Calculated properties

rev-vdW-DF2 predicts that the transition-state structure for P diffusing into the Pd(111) slab (P at 1.7 at./nm², between its strongest binding sites 0 to 2.15 Å and 2.15 to 4.3 Å under the surface) has a height h of P above the top atoms of the bare surface of -2.13 angstrom, a d_min(P–Pd) of 2.02 angstrom and a Bader charge on P of 1.02 e.